First-principles data

crystal, space group, case, method, remark, specific surface energy [J/m^2]
BaCoSi2, "Pmmn, No. 59", "(100) slab, 7.7 Å thick layer", vdW-DF3-opt1, doubtful: it includes the strain energy of another functional's geometry, 1.3